Computed values

* adsorbate-free Ir (111) facet, surface Ir atom (bonded to 9 Ir, and to Ge of the adsorbate; 0.1 Å above the adsorbate-free surface's top heavy atom) beside the adsorbed product of the step GeH4 → GeH3* + H*, 0.98 nm⁻² coverage: r2SCAN on r2SCAN+rVV10 geometries (remark: the product may have lower forms) ground-state Bader charge of Ir -0.24 e, QTAIM charge of Ir in the presence of the core hole, including the hole's charge -0.40 e